Calculated properties

LaLuCu2O2Te2 [P4mm] was studied in HISS, where its computed band gap equals 2.23 eV.

ditantalum silicide [I4/mcm] (-1.2% uniaxial strain along [100]) was studied in MACE-MPA-0 (machine-learned potential), where its ΔE vs. the undeformed cell equals 1.921 meV atom⁻¹ and its uniaxial stress (tension positive) equals -3.134 GPa.

In5AlN6 [R3] was studied in DFT-HSE06, where its computed minimum direct band gap equals 1.299 eV.

Within DFT-r2SCAN, LaGdCo6B4 [P6/mmm] (remark: doubtful) is found to have an isotropic shear modulus μ (Hill approximation) of 126.1 GPa, a Hill Young's modulus E_H of 313.9 GPa, a c11 of 387.1 GPa, a c12 of 111.1 GPa, a c13 of 130.5 GPa and a c33 of 325.4 GPa.

Al2At3 [I41/amd] was studied in DFT-r2SCAN (remark: without LO-TO splitting), where its ω_max(Γ) equals 123 cm-1.

Na2YBiTe4 [P2/m] was studied in DFT-PBEsol, where its ΔH_f equals -0.92 eV per atom.

Within DFT-PBEsol, trigonal barium silicide (+1.5% biaxial strain in the (0001) plane, other dimensions held) is found to have an electron-phonon resistivity at 300 K of 30.1 μΩ-cm.

Within DFT-r2SCAN, cubic BZO [Pm-3m] (-1% uniaxial strain along [001]) is found to have a static k value of 54.3. Experimentally, unstrained BaZrO3 (perovskite, Pm-3m) has a static permittivity of 43 (298 K).

Within vdW-DF3-opt2, CdBe2S2Se [Imm2] is found to have a cell volume per atom of 18.2 Å3/atom.

In3Al2As2Sb3 [R3m] was studied in DFT-PBEsol (remark: without LO-TO splitting), where its ω_max(Γ) equals 331 cm-1.

HfNbP [P-62m] was studied in BEEF-vdW, where its ΔH_f equals -0.91 eV per atom.

Within PET-OMat-S (machine-learned potential), Ti3Mo2Cu [P4/mmm] is found to have a lowest optical phonon frequency at Γ (imaginary shown as negative) of 49.66 cm-1.

Sc3YO6 [R-3] was studied in AM05, where its computed band gap equals 4.08 eV.

chalcopyrite zinc silicon nitride (at 15 GPa) was studied in DFT-r2SCAN, where its length of lattice vector a equals 4.351 Å, its c-axis length equals 8.134 Å, its D_calc equals 5.240 g cm⁻³, its average nearest-neighbor distance ⟨d_NN⟩ equals 1.786 Å and its mean distance between the zinc site and the 4 closest atoms equals 1.989 Å.

TaPdZn2 [P4/mmm] was studied in DFT-HSE06, where its lowest optical phonon frequency at Γ (imaginary shown as negative) equals 105.1 cm-1.

AlInGa4P4Sb2 [P1] was studied in r²SCAN+SOC, where its m_e* equals 0.23 m₀.

Within DFT-PBEsol, Cd2SiGePAs3 [P1] is found to have a bulk elastic modulus of 67 GPa.

RbH [P63/mmc] was studied in r²SCAN+D4, where its average high-frequency dielectric constant equals 2.687, its direction-averaged n(0) equals 1.639 and its optical anisotropy Δn (n_e − n_o) equals 0.015.

InGaPSb [Pmm2] (+1.5% uniaxial strain along [100]) was studied in SCAN0, where its computed band gap equals 1.44 eV.

Within DFT-PBEsol, TiRu2AgAl2 [Cmmm] (on the lattice of TiRu2RhAl2) is found to have a λ_ep of 0.316 and an electron mean free path at 300 K of 7.203 nm.

Cs4AuAgAs2 [C2/m] was studied in DFT-PBEsol, where its polycrystalline shear wave velocity equals 1.076 km/s and its Debye temperature (elastic) equals 110.1 K.

Within r²SCAN+SOC, Mg4PdAg [P4/mmm] is found to have a ΔH_f of -0.34 eV per atom.

PbAg2Se2 [P-3m1] was studied in DFT-r2SCAN, where its m_e* equals 0.15 m₀.

Within rVV10, Cl3F [Cmc21] (at 2 GPa) is found to have a computed minimum direct band gap of 2.036 eV.